compound  case  method  remark  solution energy at the most stable site (relative to the free gas, negative if bound, median of 5 cells) [eV]  incorporation energy with zero-point correction at the most stable site (from the free gas, negative if exothermic, median over 5 cells) [eV]
amorphous SiO2 of ordinary density, built by bond switching  one triplet O2 molecule  r2SCAN+rVV10  the glass is a bond-switching model; the search can miss sites where the gas takes an electron or reacts; in some cells a structure isn't fully relaxed  -0.32  -0.29